With AM05, we obtain for Ag4Cl5Cu [R3m] (remark: doubtful: it includes the strain energy of another functional's geometry) an E_f of -0.32 eV atom⁻¹.
Calculations on Rb2S4SeTe [P1] (+2.4% uniaxial strain along [001]) with HSE06 yield a calculated lowest direct bandgap of 2.070 eV, an energy relative to the unstrained structure of 0.563 meV/atom and a uniaxial stress (tension positive) of 0.220 GPa.
With LDA, we obtain for Ag2AuCu3Zn8 [Pm] (at 10 GPa) (remark: doubtful: the cell's symmetry or starting geometry may have kept it from a lower structure) a N(E) within ~0.4 eV of E_F of 0.219 states/eV per atom.
Calculations on VCu3 [P63/mmc] with BLYP yield a magnetic moment of 0.00 μB per atom.
Calculations on AlYZn2 [P63/mmc] with PBEsol yield an elastic stiffness constant C33 of 102.2 GPa, an elastic stiffness constant C44 of 60.56 GPa, a Poisson's ratio ν_H in the Hill approximation of 0.255, a polycrystalline longitudinal sound velocity of 5.056 km s⁻¹, a polycrystalline shear wave velocity of 2.899 km s⁻¹ and a θ_D^el of 363.4 K.
With PBEsol, we obtain for SrTlO6I [P312] (-2% uniaxial strain along [1-100]) an energy relative to the unstrained structure of 1.892 meV/atom and a uniaxial stress (tension positive) of -1.932 GPa.
With vdW-DF2, we obtain for CGe [Imm2] (on the lattice of SiC) a N(E) within ~0.2 eV of E_F of 0.166 states/eV per atom.
Calculations on Co3Y [R-3m] (+2.4% uniaxial strain along [0001]) with PBEsol yield a magnetic moment of 0.85 μB per atom. When unstrained Co3Y (R-3m) is measured, the saturation moment per atom is 0.38 μB (crystalline, average Co moment).
With r2SCAN, we obtain for AlCoIrMn [P4222] a theoretical density of 10.79 g/cm³, a ⟨d_NN⟩ of 2.545 Å, a lattice parameter a of 5.895 Å and a unit cell dimension c of 5.899 Å.
With r2SCAN, we obtain for CoTaTi2 [Ama2] a N(E) within ~0.2 eV of E_F of 1.104 states/eV per atom.
With r²SCAN+rVV10, we obtain for CdPb3Se4 [Amm2] a calculated lowest direct bandgap of 0.927 eV.
Calculations on LaPdGa2Si [I4mm] with SCAN yield a N(E) within ~0.2 eV of E_F of 0.300 states/eV per atom.
With r²SCAN+D4, we obtain for FHg [Fm-3m] (remark: doubtful: it includes the strain energy of another functional's geometry) a total energy with respect to the I4/mmm structure of 420.2 meV/atom.
Calculations on Cs3Ag3As2 [R-3m] with MACE-MPA-0 (machine-learned potential) yield a G_H of 8.95 GPa, a Hill-averaged Young's modulus of 23.31 GPa, an elastic stiffness constant C11 of 31.38 GPa, an elastic stiffness constant C12 of 9.71 GPa, an elastic stiffness constant C13 of 14.45 GPa and an elastic stiffness constant C33 of 39.37 GPa.
Calculations on ZrPd2Cu [I4/mmm] (-4.5% biaxial strain in the (110) plane) with r2SCAN yield a strain along the (110) plane normal of 4.724 %.
With HSE06, we obtain for Cd4PbSe5 [I-4] a calculated E_g of 2.17 eV.
With r²SCAN+rVV10, we obtain for AgAl2LiSe8Sn2 [Imm2] (+1.5% uniaxial strain along [001]) a V/N of 23.4 Å³/atom.
With SevenNet-0 (machine-learned potential), we obtain for MgAg2TeSe4 [Imma] (-0.5% biaxial strain in the (010) plane) an energy relative to the unstrained structure of 0.205 meV/atom and a mean biaxial stress (tension positive) of -0.280 GPa.
Calculations on tetragonal CaO3Ti [I4/mcm] (+1.5% uniaxial strain along [110]) with rigid-ion Morse (force field) yield an energy relative to the unstrained structure of 1.588 meV/atom and a uniaxial stress (tension positive) of 2.957 GPa.
Calculations on Se2Si [Pa-3] with HSE06+D3(BJ) yield a calculated E_g of 0.00 eV. Experiment gives Se2Si (phase not stated) a band gap of 2.4 eV.
Calculations on corundum-type Mg4Ta2O9 [P-3c1] (+2% biaxial strain in the (11-20) plane) with SevenNet-l3i5 (machine-learned potential) yield an energy relative to the unstrained structure of 6.977 meV/atom and a mean biaxial stress (tension positive) of 4.914 GPa.
With HSE06, we obtain for Hf3Ni4 [I4/mmm] a V/N of 15.4 Å³/atom.
Calculations on ε-FeSi [P213] (-4.5% biaxial strain in the (110) plane, other dimensions held) with N12 yield a strong-absorption onset (α = 10 μm⁻¹) of 0.258 eV, an optical reflectance for 589 nm light of 48.33 %, a refractive index at 589 nm of 3.884, an extinction coefficient κ (λ = 589 nm) of 2.493, a refractive index at 193 nm of 2.688 and an extinction coefficient κ (λ = 193 nm) of 2.315.
Calculations on Bi2OS2 [P4/nmm] (-0.75% biaxial strain in the (001) plane) with HSE06+D3 yield a V/N of 21.4 Å³/atom.